Simulation summary

[r²SCAN+rVV10] TlNbSe3 (P2_12_12_1, #19): formation energy with respect to competing phases = 16 meV per atom
[r²SCAN, from the optical spectrum] K6SrBi (P4/nmm, #129), wavelength: 633, thickness: 10: conduction-electron plasma energy = 2.25 eV
[HSE] RhPS (R3, #146): computed band gap = 2.29 eV
[r²SCAN+U] BaCr2VO6 (C2/m, #12): largest atomic magnetic moment = 2.40 μ_B, magnetisation μ0M = 0.00 T, lowest energy among non-FM spin configurations, referenced to FM = -22 meV per magnetic atom
[r²SCAN+rVV10] Mg2Pd2GeTe (P-4m2, #115): variation of reflectance R with polarisation at 633 nm = 13 points, a* − b* = 30
[r²SCAN] Pb3BiNiNb3O13 (P1, #1), temperature: 300: four-phonon contribution to the total scattering rate of heat-carrying phonons at 300 K (BTE, r2SCAN) = 23.0 %, thermal-conductivity-weighted median phonon mean free path at 300 K from r2SCAN BTE calculations = 1.4 nm
[HSE] InPS (P2_13, #198): computed smallest direct gap = 1.62 eV, computed fundamental gap including spin–orbit effects = 1.29 eV
[r²SCAN+rVV10] Tl3GeTe3 (R-3, #148): crystallographic density Dx = 7.61 g/cm3, formation energy with respect to competing phases = 22 meV per atom, cohesion energy = 2.91 eV/atom [measured: Tl3GeTe3 (triclinic, P-1): density = 7.68 g/cm³ (calculated from X-ray cell)]
[r²SCAN] Bi4WMoO12 (P2_1, #4): net spin moment = 0.00 μ_B/atom
[Boltzmann transport at a constant relaxation time (r²SCAN's bands fitted to HSE06's, with spin-orbit coupling)] CaAl2Si2-type BaCd2As2, temperature: 300, bands: hse06, doping: 19: p-type Seebeck coefficient S (10¹⁹ cm⁻³, 300 K, CRTA) = 205 μV K⁻¹, conductivity mass of holes (p = 10¹⁹ cm⁻³, T = 300 K) = 0.39 m0, p-type complexity factor Nv*K* at 300 K and p = 10¹⁹ cm⁻³ = 1.3, maximum p-type power factor at 300 K (τ = 10 fs) = 4.9 μW/(cm K²), maximum p-type power factor along the best axis at 300 K (τ = 10 fs) = 5.0 μW/(cm K²), p-type PF_best/PF_worst at 300 K and the optimal doping for the best axis = 1.1
[r²SCAN] Gd3BiO3 (C2/m): heat of formation = -2.96 eV/atom
[DD-r²SCANH with spin-orbit coupling] Ba16GeO17 (P2_1/m, #11): lowest direct band-to-band transition energy minus band gap in DD-r2SCANH = 0.00 eV